Calculated properties

Within RPBE, diffusion of the pair of substitutional Al and a vacancy on Si sites along the (211) twin boundary in C11b MoSi2 (remark: not checked against measurements) is found to have a segregation energy referenced to the identical defect in bulk MoSi₂ (negative values favor segregation) of -1.22 eV. Within optB88-vdW//rev-vdW-DF2, the reaction NH* → H* + N* on Al/Co-terminated CoAl(110) precovered with 6.6 AlCl per nm² (lateral cell area: 0.91 nm²) (remark: not checked against measurements) is found to have a reaction energy E_rxn, non-interacting separate adsorbates of 0.16 eV. Within RPBE//r2SCAN+rVV10, the ligand transfer Cl* + HBr → Br* + HCl, which hands Br to a top Hf atom (originally bonded to 4 O and 3 Cl) on chlorinated monoclinic HfO2(-111), with 9.2 Cl per nm² (1.31 nm² cell) (remark: not checked against measurements; a far lower form of the product probably exists; includes the strain of a crowded layer) is found to have an E_rxn, isolated reactants to isolated products of 0.11 eV, a final-state energy before desorption, relative to the separated reactants of 0.14 eV and a desorption energy of the product molecule of -0.03 eV. Within PBEsol, Au_Ga in GaN (in the q = -2 charge state) (remark: from a small supercell, whose images affect the defect strongly) is found to have a separation between the gold atom and each of its 2 nearest nitrogen atoms of 2.14 Å and a gold–nitrogen separation for the 3rd to 4th closest neighbouring nitrogen atoms of 2.35 Å. Within HSE06, an O vacancy complexed with NH near the a-Al₂O₃/β-Ga₂O₃(-201) heterointerface (within non-crystalline Al₂O₃, 1.1 Å from interface no. 1) (remark: one site in one model; a lower structure may be missing; the passivant doesn't stay bonded at the defect; its depth differs with its charge; not checked against measurements) is found to have a dissociation energy into the defect plus a free NH radical (positive if bound), charge +2 conserved of 2.74 eV. A Zn atom (bonded to 4 O; 3.48 Å from the defect) at an O vacancy holding one H (charge -1; as H on metal; the missing O was bonded to 3 In; nearest metals In at 1.9 Å, In at 2.0 Å, In at 3.4 Å, In at 3.5 Å and Zn at 3.5 Å) in indium zinc oxide (amorphous, 5 In per 1 Zn) was studied in HSE06 on r2SCAN geometries (remark: such values missed their lab check; a learned potential made the glass; it may ionize in a larger cell; metals trap two of the electrons, and in HSE06 such forms are almost never as stable as charge +1), where its ⁶⁷Zn C_Q equals 25.2 MHz. a Ga dangling bond (backed by three N) with added SH near the interface of Al2O3 on Al0.25Ga0.75N(0001) (0.8 Å inside Al₀.₂₅Ga₀.₇₅N from interface 1, Al₂O₃/Al₀.₂₅Ga₀.₇₅N on the (0001) Ga face) was studied in HSE06 (remark: one site in one model; the site was built around H, so may be tight; a lower structure may be missing; its depth differs with its charge; not checked against measurements), where its passivation reaction energy (negative if exothermic) exchanging atoms with orthorhombic S8 and H2 molecules (Fermi level at mid-gap of Al0.25Ga0.75N) equals 0.82 eV and its passivation ΔE (exothermic negative) for reaction with H₂S giving off 1/2 H₂, Fermi level at gap center of Al₀.₂₅Ga₀.₇₅N equals 1.25 eV. Within r2SCAN, an O atom (bonded to 4 In; 3.73 Å from the defect) at interstitial H (charge -1; as a hydroxyl; nearest metals Zn at 2.6 Å, Zn at 2.6 Å, In at 2.7 Å, In at 2.7 Å and Zn at 3.0 Å) in indium zinc oxide (amorphous, 1 In per 1 Zn) (remark: not checked against measurements; a learned potential made the glass; it may ionize in a larger cell; metals trap two of the electrons, and in HSE06 such forms are almost never as stable as charge +1; includes a lasting rearrangement of the glass; without the cell's charged background, about 0.2 eV higher per unit of positive charge; with the core hole its sign may differ) is found to have an O 1s binding energy shift in the initial-state approximation, relative to the O mean in the pristine film of -0.11 eV and a defect-induced initial-state shift in the O 1s binding energy of the same atom of -0.24 eV. Within HSE06, a P vacancy near the interface of Al2O3 on In-terminated InP(001) (1.9 Å into the InP from interface 2, the lower cation-terminated (001) face of InP against Al2O3, at a site bonded to 4 In) (remark: one site in one model; the defect moves or rebonds away from this site) is found to have a net spin magnetic moment in charge state +2 of 1 Bohr magnetons, a shortest In-In distance across the vacancy in charge state +2 of 3.53 Å and a maximum on-site spin moment from Hirshfeld partitioning, on In, charge state +2 of 0.39 Bohr magnetons. the gas-phase abstraction Al(C2H5)3 + CF3 → Al(CH3CH)(C2H5)2 + CHF3 was studied in ωB97M-V//ωB97X-D3(BJ), where its enthalpy change from reactants to products at 298 K equals -59.3 kJ mol⁻¹, its ΔG of reaction at 100 °C and 1 bar equals -61.3 kJ mol⁻¹, its ΔG of reaction at 200 °C and 1 bar equals -61.9 kJ mol⁻¹, its ΔG of reaction at 300 °C and 1 bar equals -62.6 kJ mol⁻¹ and its ΔG of reaction at 400 °C and 1 bar equals -63.2 kJ mol⁻¹. The reaction Zn-O-H* + LaCp3 → Zn-O-La(C5H5)2* + CpH (next cycle's ligand exchange; following O-H* + ZnMe2 → O-ZnMe* + CH4 and then O-ZnMe* + H2O → O-Zn(OH)* + CH4; the grafted Zn is bonded to one O and one OH of the surface) on hydroxylated α-cristobalite SiO₂(101) (single silanols, 4.9 OH/nm²) (lateral cell size 1.63 nm²) was studied in rev-vdW-DF2//r2SCAN+rVV10 (remark: not checked against measurements; other bonds change too), where its E(separated products) − E(separated reactants) equals -0.88 eV, its reaction energy ΔE from non-interacting reactants to adsorbed products, desorption not included equals -1.58 eV and its desorption energy of the gaseous byproduct equals 0.70 eV. Within RPBE, S at the Σ5 (310)/[001] symmetric tilt GB in body-centred cubic W (solute concentration at the boundary of 1 atom/0.79 nm²) (remark: the same calculation in r2SCAN missed its lab check) is found to have an E_seg,min (from a bulk W substitutional site, negative if bound) of -2.58 eV. Within r2SCAN+rVV10//rev-vdW-DF2, the conversion of Al(C₂H₅)* + H* to Al* + C₂H₆* over Ni₂Al₃(10-11) with Al termination (remark: the same calculation in rev-vdW-DF2 missed its lab check) is found to have an activation energy E_a (reference: reactants adsorbed separately) of 1.78 eV. Within CCSD(T)//ωB97X-D3(BJ), the gas-phase ion-pair formation e⁻ + PtCp(OH) → PtCp⁺ + OH⁻ + e⁻ (remark: not checked against measurements; a ground state's spin is unsure) is found to have a 0 K thermochemical threshold energy of 9.16 eV. Within PBEsol ΔSCF on r2SCAN geometries, Cu on Hf's site in HfSiO4 (space group I41/amd) (charge -3, atom: O with 1 Si at 1.60 Å, 1 Hf at 2.11 Å and 1 Cu at 2.18 Å, 2.2 Å from the defect) (remark: such values missed their lab check) is found to have an O 1s binding energy shift with respect to the pristine bulk of -1.72 eV. Within r2SCAN, an In atom (bonded to 6 O; 3.31 Å from the defect) at interstitial H (charge -1; as a hydroxyl; nearest metals In at 2.5 Å, In at 2.5 Å, In at 2.8 Å, In at 3.0 Å and In at 3.3 Å) in indium gallium oxide (amorphous, 3 In per 1 Ga) (remark: such values missed their lab check, which had only other elements; a learned potential made the glass; it may ionize in a larger cell; metals trap two of the electrons, and in HSE06 such forms are almost never as stable as charge +1; includes a lasting rearrangement of the glass) is found to have a C_Q(¹¹⁵In) of 159 MHz and a quadrupole asymmetry parameter η of 0.49. Within r2SCAN, substitutional Cl at the O site in a-InGaZnO with In:Ga:Zn = 1:4:1 (remark: a learned potential made the glass; not checked against measurements; a lower hop is often missed; one hop doesn't show how mobile it is) is found to have a SD of the lowest hop barrier over sites, Cl hopping at charge +1 of 0.34 eV. Within PBEsol ΔSCF on r2SCAN+rVV10 geometries, a surface Ge atom (bonded to 3 Ge, and to N of the adsorbate; 0.4 Å below the adsorbate-free surface's top heavy atom) beside the adsorbed product of the step Ta(NMe2)5 → Ta(NMe2)4* + NMe2* on adsorbate-free Ge(100) with buckled Ge-Ge dimers in a p(2×2) arrangement (surface concentration Γ = 0.78 nm⁻²) (remark: its lab check passed, but had no case like this; a 3p hole stands in for the 3d one; the product may have lower forms) is found to have a binding energy E_b of the germanium 3d5/2 level with respect to the vacuum level of the surface without adsorbates (calibrated to one measured line) of 33.99 eV and a Ge 3d5/2 chemical shift referenced to the substrate's own Ge 3d5/2 line of 0.17 eV. Ti(CH₃)Cl₃* → TiCl₃* + CH₃* on C-precovered, Al-terminated Al₃Ti(110) (10.7 C/nm²) (lateral cell area: 1.4 nm²) was studied in harmonic transition-state theory on rev-vdW-DF2 (remark: this method missed its lab check on clean surfaces' barriers; the surface itself rearranges; the layer rearranges into a lower form than its reference; an adsorbed state may be short-lived; it may split as it lands; the layer has a lower arrangement that the search missed; counts from the reactant's rearranged layer; the top may be too high, as its layer is in a higher form than the reactant's; may include a further rebuilding of the surface), where its log10 k_fwd (s⁻¹) at 200 °C equals 7.3, its log10 k_fwd (s⁻¹) at 300 °C equals 8.4 and its log10 k_fwd (s⁻¹) at 400 °C equals 9.2. gaseous CuCp(OH2) (name: aqua(cyclopentadienyl)copper) was studied in binary-encounter-Bethe (BEB) theory on G0W0 levels//ωB97X-D3(BJ) (remark: not checked against measurements), where its total electron-impact ionization cross section at 8 eV equals 0.298 Å², its total electron-impact ionization cross section at 10 eV equals 1.04 Å², its total electron-impact ionization cross section at 12 eV equals 1.93 Å², its total electron-impact ionization cross section at 15 eV equals 3.97 Å², its total electron-impact ionization cross section at 20 eV equals 7.57 Å² and its total electron-impact ionization cross section at 30 eV equals 13.1 Å². The reaction O-H* + Ga2Cl6 → O-Ga2Cl5* + HCl (first ligand exchange) on hydroxylated α-Al₂O₃(0001) surface (15.3 bridging OH nm⁻²) (lateral cell area of 1.37 nm²) was studied in r2SCAN+rVV10 (remark: a bond of the adsorbed molecule has already changed), where its change in zero-point energy on adsorption, before reaction equals 0.02 eV. the reaction SiH3N(CH3)2* → N(CH3)2* + SiH3* on Si-terminated tetragonal WSi2(112) precovered with 4.8 CH3 per nm² (1.24 nm² cell) was studied in rev-vdW-DF2 (remark: this method missed its lab check on clean surfaces' barriers; the layer rearranges into a higher form than its reference, and a lower one may exist), where its transition-state energy relative to the adsorbed reactant equals 1.04 eV and its transition-state energy referenced to the vapor-phase reactant equals 0.74 eV. Within r2SCAN+rVV10, a shorted capacitor of wurtzite Al0.86Sc0.14N (0001) between Ta-ended TaN(111) electrodes (8 cation planes thick, ordered alloy with zigzag chains of the rarer cation, rock-salt TaN strained to fit the film, abrupt single-domain model, planes counted from the interface that the polarization points away from) (remark: not checked against measurements; an electrode reconstructed) is found to have a layer-resolved density of states at E_F for cation layer 7 of 0.0015 per eV per cation and a layer-resolved density of states at E_F for cation layer 8 of 0.010 per eV per cation. Y_C in C (space group #227) (total magnetic moment 1 μB for q = +2 and 0 μB for q = +1) was studied in HISS (remark: may be a broken-symmetry spin state; the spin is unsure; this method missed its lab check), where its charge-state transition level (2+/1+) referenced to the VBM equals 0.54 eV and its charge-state transition level (2+/1+) under the CBM equals 5.48 eV.